| crystal | system | theory | remark | result |
|---|---|---|---|---|
| tellurium-doped InP (F-43m) with a dopant concentration of 7.3×10²⁰ atoms/cm³ (3.7% of the phosphorus replaced) | regular array of uncharged dopant atoms, r2SCAN+rVV10-optimized cell of the undoped host, spin-orbit effects omitted | r²SCAN | the same calculation in HSE06 missed its lab check; the sampled k-points may miss some valleys | Fermi energy EF above the valence-band maximum (VBM) 2.014 eV; doping-induced increase in optical bandgap 1.025 eV; optical effective mass of the conduction electrons 0.275 m_e; unscreened plasma frequency 1.91 eV |
| SiGe (F-43m) with Sb on 1.56% of the Si sites (3.7×10²⁰ cm⁻³) | ordered alloy, periodic array of neutral dopants, at the undoped r2SCAN lattice, no spin-orbit coupling | LAK on r²SCAN geometries | the same calculation in HSE06 missed its lab check | Fermi energy EF above the valence-band maximum (VBM) 1.239 eV; optical effective mass of the conduction electrons 0.342 m_e; unscreened plasma frequency 1.22 eV |
| β-Ga₂O₃ (C2/m) with 2.78% F occupancy of the O sublattice (N_F = 1.6×10²¹ cm⁻³) | uncharged dopants in a regular array, each next to 3 gallium atoms (1 in tetrahedral positions), r2SCAN lattice as before doping, mirror-only site symmetry, SOC ignored | r²SCAN | the same calculation in HSE06 missed its lab check; another form is close in energy, and other methods may prefer it | Fermi energy EF above the valence-band maximum (VBM) 4.219 eV; doping-induced increase in optical bandgap 1.267 eV; optical effective mass of the conduction electrons 0.487 m_e; unscreened plasma frequency 2.12 eV |
| InGaZnO₄ (space group R3m) doped with 1.4×10²¹ cm⁻³ Hf on 11.1% of the Zn sites | Ga and Zn on separate crystal planes, periodically arranged neutral dopants, cell fixed to the undoped r2SCAN one, spin-orbit interaction omitted | r²SCAN | the same calculation in HSE06 missed its lab check | Fermi energy EF above the valence-band maximum (VBM) 3.708 eV; doping-induced increase in optical bandgap 1.965 eV; optical effective mass of the conduction electrons 0.636 m_e; unscreened plasma frequency 2.43 eV |
| SnO2 (P42/mnm) with Ta on 2.08% of the Sn sites (5.7×10²⁰ cm⁻³) | periodic array of neutral dopants, at the undoped r2SCAN lattice, no spin-orbit coupling | TASK on r²SCAN geometries | the same calculation in HSE06 missed its lab check | Fermi energy EF above the valence-band maximum (VBM) 3.509 eV; doping-induced increase in optical bandgap 0.985 eV; optical effective mass of the conduction electrons 0.365 m_e; unscreened plasma frequency 1.47 eV |
| heavily doped Si (Fd-3m) with As substituting for 0.463% of the host atoms (2.3×10²⁰ cm⁻³) | periodically repeated neutral dopants, lattice constants fixed at the undoped r2SCAN values, no SOC | TASK on r²SCAN geometries | the same calculation in HSE06 missed its lab check | Fermi energy EF above the valence-band maximum (VBM) 1.134 eV; optical effective mass of the conduction electrons 0.310 m_e; unscreened plasma frequency 1.01 eV |
| tin-doped GaAs (F-43m) with a dopant concentration of 8.1×10²⁰ atoms/cm³ (3.7% of the gallium replaced) | periodically repeated neutral dopants, lattice constants fixed at the undoped r2SCAN values, no SOC | LAK on r²SCAN geometries | the same calculation in HSE06 missed its lab check; the sampled k-points may miss some valleys | Fermi energy EF above the valence-band maximum (VBM) 1.982 eV; doping-induced increase in optical bandgap 0.611 eV; optical effective mass of the conduction electrons 0.222 m_e; unscreened plasma frequency 2.25 eV |
| SnO₂ (P42/mnm) heavily doped with F to 1.7×10²¹ cm⁻³ (3.12% substitution of O) | periodically repeated neutral dopants, lattice constants fixed at the undoped r2SCAN values, no SOC | r²SCAN | the same calculation in HSE06 missed its lab check | Fermi energy EF above the valence-band maximum (VBM) 3.271 eV; doping-induced increase in optical bandgap 1.721 eV; optical effective mass of the conduction electrons 0.458 m_e; unscreened plasma frequency 2.28 eV |
| Sn-doped GaN (P63mc, 2.78% of Ga sites substituted, 1.2×10²¹ cm⁻³) | periodically repeated neutral dopants, lattice constants fixed at the undoped r2SCAN values, no SOC | r²SCAN | the same calculation in HSE06 missed its lab check | Fermi energy EF above the valence-band maximum (VBM) 3.460 eV; doping-induced increase in optical bandgap 1.322 eV; optical effective mass of the conduction electrons 0.498 m_e; unscreened plasma frequency 1.84 eV |
| β-phase Ga₂O₃ (C2/m) doped on O sites to Cl/(Cl + O) = 1.11 at.% (6.3×10²⁰ Cl atoms/cm³) | periodic array of neutral dopants, site beside 3 Ga (1 of them tetrahedral), at the undoped r2SCAN lattice, no spin-orbit coupling | LAK on r²SCAN geometries | the same calculation in HSE06 missed its lab check | Fermi energy EF above the valence-band maximum (VBM) 4.069 eV; doping-induced increase in optical bandgap 0.833 eV; optical effective mass of the conduction electrons 0.394 m_e; unscreened plasma frequency 1.49 eV |
| InGaZnO₄ (R3m) with [Sn_In] = 4.9×10²⁰ cm⁻³ (4% of all In sites) | Ga and Zn on separate crystal planes, periodically arranged neutral dopants, cell fixed to the undoped r2SCAN one, spin-orbit interaction omitted | LAK on r²SCAN geometries | the same calculation in HSE06 missed its lab check | Fermi energy EF above the valence-band maximum (VBM) 2.687 eV; doping-induced increase in optical bandgap 0.712 eV; optical effective mass of the conduction electrons 0.362 m_e; unscreened plasma frequency 1.37 eV |
| β-Ga₂O₃ (C2/m) with 2.78% H occupancy of the O sublattice (N_H = 1.6×10²¹ cm⁻³) | uncharged dopants in a regular array, each next to 3 gallium atoms (1 in tetrahedral positions), r2SCAN lattice as before doping, mirror-only site symmetry, SOC ignored | r²SCAN | the same calculation in HSE06 missed its lab check; another form is close in energy, and other methods may prefer it; the Fermi level is uncertain | Fermi energy EF above the valence-band maximum (VBM) 4.239 eV; doping-induced increase in optical bandgap 1.287 eV |
| InGaZnO₄ (space group R3m) doped with 3.1×10²¹ cm⁻³ Sn on 25% of the Ga sites | Ga and Zn on separate crystal planes, periodically arranged neutral dopants, cell fixed to the undoped r2SCAN one, spin-orbit interaction omitted | LAK on r²SCAN geometries | the same calculation in HSE06 missed its lab check; the Fermi level is uncertain | Fermi energy EF above the valence-band maximum (VBM) 3.548 eV; doping-induced increase in optical bandgap 1.574 eV |
| In₂O₃:Cl (Ia-3, [Cl] = 9.5×10²⁰ cm⁻³, 2.08% of O sites) | periodically repeated neutral dopants, lattice constants fixed at the undoped r2SCAN values, no SOC | TASK on r²SCAN geometries | the same calculation in HSE06 missed its lab check | Fermi energy EF above the valence-band maximum (VBM) 3.754 eV; doping-induced increase in optical bandgap 1.100 eV; optical effective mass of the conduction electrons 0.398 m_e; unscreened plasma frequency 1.82 eV |
| β-Ga₂O₃ (C2/m) with 8.33% Hf occupancy of the Ga sublattice (N_Hf = 3.2×10²¹ cm⁻³) | r2SCAN cell dimensions of the dopant-free crystal, periodic neutral dopants on 6-coordinate sites with O ligands, spin-orbit effects excluded | TASK on r²SCAN geometries | the same calculation in HSE06 missed its lab check | Fermi energy EF above the valence-band maximum (VBM) 5.920 eV; doping-induced increase in optical bandgap 1.867 eV; optical effective mass of the conduction electrons 0.632 m_e; unscreened plasma frequency 2.63 eV |
| SiGe (F-43m) with 6.25% of the Ge atoms replaced by Sb (1.5×10²¹ cm⁻³) | ordered alloy, neutral dopants in a periodic supercell, undoped r2SCAN lattice parameters, without SOC | LAK on r²SCAN geometries | the same calculation in HSE06 missed its lab check; the sampled k-points may miss some valleys | Fermi energy EF above the valence-band maximum (VBM) 1.435 eV; optical effective mass of the conduction electrons 0.406 m_e; unscreened plasma frequency 2.23 eV |
| GaN (space group P63mc) with 2.08% Ge occupancy of the Ga sites (9.2×10²⁰ Ge atoms per cm³) | periodically repeated neutral dopants, lattice constants fixed at the undoped r2SCAN values, no SOC | TASK on r²SCAN geometries | the same calculation in HSE06 missed its lab check | Fermi energy EF above the valence-band maximum (VBM) 4.068 eV; doping-induced increase in optical bandgap 1.246 eV; optical effective mass of the conduction electrons 0.408 m_e; unscreened plasma frequency 1.76 eV |
| InGaZnO₄ (space group R3m) doped with 1.4×10²¹ cm⁻³ W on 11.1% of the Ga sites | periodically doped crystal, Ga and Zn segregated by layer, neutral dopants in a Cs configuration, cell held at the pristine r2SCAN size and shape, no spin-orbit interaction | TASK on r²SCAN geometries | the same calculation in HSE06 missed its lab check; another form is close in energy, and other methods may prefer it | Fermi energy EF above the valence-band maximum (VBM) 3.895 eV; doping-induced increase in optical bandgap 1.219 eV |
| Si₃Ge in the P-4m2 structure with phosphorus substituting for 4.17% of the silicon (1.5×10²¹ dopant atoms per cm³) | ordered alloy, periodic array of neutral dopants, site beside 4 Si, at the undoped r2SCAN lattice, site symmetry -42m, no spin-orbit coupling | TASK on r²SCAN geometries | the same calculation in HSE06 missed its lab check; another form is close in energy, and other methods may prefer it; the sampled k-points may miss some valleys | Fermi energy EF above the valence-band maximum (VBM) 1.381 eV; optical effective mass of the conduction electrons 0.464 m_e; unscreened plasma frequency 2.12 eV |
| SnO2 (P42/mnm) with H on 3.12% of the O sites (1.7×10²¹ cm⁻³) | periodic array of neutral dopants, at the undoped r2SCAN lattice, no spin-orbit coupling | HSE06 on r²SCAN geometries | this method missed its lab check; the Fermi level is uncertain | Fermi energy EF above the valence-band maximum (VBM) 4.245 eV; doping-induced increase in optical bandgap 1.654 eV |
| ZnO (P63mc) with Sb on 2.08% of the Zn sites (8.8×10²⁰ cm⁻³) | periodic array of neutral dopants, at the undoped r2SCAN lattice, site symmetry 3m, no spin-orbit coupling | TASK on r²SCAN geometries | the same calculation in HSE06 missed its lab check; another form is close in energy, and other methods may prefer it | Fermi energy EF above the valence-band maximum (VBM) 3.029 eV; doping-induced increase in optical bandgap 1.081 eV; optical effective mass of the conduction electrons 0.485 m_e; unscreened plasma frequency 1.58 eV |
| zinc-blende SiC (3C, F-43m) with 3.12% Te substitution on the Si sublattice (1.5×10²¹ dopants/cm³) | periodic doping, neutral charge state, lattice vectors held at pristine r2SCAN values, -43m symmetry at the dopant, SOC off | LAK on r²SCAN geometries | the same calculation in HSE06 missed its lab check; another form is close in energy, and other methods may prefer it | Fermi energy EF above the valence-band maximum (VBM) 2.834 eV; optical effective mass of the conduction electrons 0.435 m_e; unscreened plasma frequency 3.10 eV |
| 3C-SiC (F-43m) with Bi on 3.7% of the Si sites (1.8×10²¹ cm⁻³) | periodic array of neutral dopants, at the undoped r2SCAN lattice, no spin-orbit coupling | TASK on r²SCAN geometries | the same calculation in HSE06 missed its lab check | Fermi energy EF above the valence-band maximum (VBM) 2.702 eV; optical effective mass of the conduction electrons 0.371 m_e; unscreened plasma frequency 2.58 eV |
| Ti-doped ZnO (P63mc, 2.78% of Zn sites substituted, 1.2×10²¹ cm⁻³) | periodically repeated neutral dopants, lattice constants fixed at the undoped r2SCAN values, no SOC | TASK on r²SCAN geometries | the same calculation in HSE06 missed its lab check; the band is ill-defined, so it's taken as rigid; dopant states pin the Fermi level, so the carrier count is an estimate | Fermi energy EF above the valence-band maximum (VBM) 3.491 eV; doping-induced increase in optical bandgap 1.618 eV |